{"compound": "SbTe", "space_group": "I4/mmm", "method": "hybrid DFT (HSE06)", "lowest optical-branch frequency at the BZ center (negative for an imaginary mode) [cm^-1]": 57.23}